Relaxed structures from a DFT study of the gas-phase ligand exchange HfHI3 + BH3 → HfH2I2 + BH2I

They can include metastable forms and fragments. Learned potentials proposed many of the starting structures.

The reactants' complex (1 B, 4 H, 1 Hf and 3 I atoms, singlet), relaxed in ωB97X-D3(BJ):
9
pbc="F F F"
Hf 0.216 -0.815 0.384
H -1.035 0.227 -0.934
I -1.88 -1.751 1.711
I 0.897 -2.531 -1.519
I 2.25 -0.497 2.054
B -0.314 1.182 -0.556
H 0.858 0.797 -0.789
H -0.591 2.227 -1.048
H -0.403 1.161 0.696

An intermediate (1 B, 4 H, 1 Hf and 3 I atoms, singlet), relaxed in ωB97X-D3(BJ):
9
pbc="F F F"
Hf -0.151 0.066 0.971
H -0.047 1.858 0.667
I 0.036 -2.252 -0.644
I -2.584 -0.098 2.01
I 1.818 -0.236 2.721
B 0.22 -0.086 -1.404
H 0.407 -0.034 -2.574
H 1.147 0.361 -0.716
H -0.846 0.42 -1.032
